According to DFT-r2SCAN, LuAl₃O₆ (lutetium aluminum oxide) [P6₃/m] has a total magnetic moment per atom of 0.00 Bohr magnetons per atom.
According to DFT-r2SCAN, RhRu2O6 [P21/c] has a calculated Eg of 0.00 eV.
At the diffusion Monte Carlo on cohesion (with LDA's fixed nodes) level, Cs2As3 [Fmmm] shows an E_coh (DMC) of 2.52 eV/atom.
At the r2SCAN+U level, MoTcO₅ (molybdenum technetium oxide) [P6̄2m] (remark: the magnetic order is undecided) shows a total magnetic moment per atom of 0.05 Bohr magnetons per atom.
At the DFT-r2SCAN level, FeCoB [Ima2] shows a formation energy per atom of -0.23 eV/atom.
At the DFT-r2SCAN level, Cu₂TiO₅ (copper titanium oxide) [P2₁/m] shows a formation energy per atom of -1.44 eV/atom.
According to DFT-r2SCAN, ScMn₃Si (scandium manganese silicide) [Fm3̄m] has a density ρ of 5.18 g/cm^3, a formation energy with respect to competing phases of 92 meV per atom, a cohesive energy (E_coh) of 3.99 eV/atom and a D(EF) of 0.35 per eV per atom.
According to DFT-r2SCAN, V₂HF₃ [Amm2] has a formation energy per atom of -2.31 eV/atom.
According to DFT-r2SCAN, the Co-Rh-Zn compound CoRh₃Zn₄ [Im3̄m] has a calculated Eg of 0.00 eV.
According to DFT-r2SCAN, the Ho-Ni-Pb compound HoNiPb [F4̄3m] (remark: 4f levels left out) has a calculated Eg of 0.00 eV.
According to DFT-r2SCAN, LiMoCo₂B₈ (lithium molybdenum cobalt boride) [Amm2] has a density ρ of 5.32 g/cm^3, a formation energy with respect to competing phases of 123 meV per atom, a cohesive energy (E_coh) of 5.70 eV/atom and a D(EF) of 0.33 per eV per atom.
At the r2SCAN+rVV10 level, CuAuTa2Se5 [P2/m] shows a density ρ of 8.18 g/cm^3, a formation energy with respect to competing phases of 158 meV per atom, a cohesive energy (E_coh) of 4.79 eV/atom and a D(EF) of 0.36 per eV per atom.
At the DFT-r2SCAN level, Sr₄TaV₃O₁₂ (strontium tantalum vanadium oxide) [Im3̄m] (remark: the magnetic order is undecided) shows a total magnetic moment per atom of 0.00 Bohr magnetons per atom.
According to DFT-r2SCAN, the (110) facet of Li-Pt-Cu compound Li₂PtCu [Fm3̄m] has a workfunction of 3.50 eV.
According to r2SCAN+rVV10, AgIn2AsS2 [I-4m2] has a G-modulus of 17 GPa and a Young modulus of 47 GPa.
According to LDA, by a search for non-collinear orders, LaMn2Si2 [I4/mmm] has a M_tot (noncollinear) of 3.12 μB per formula unit.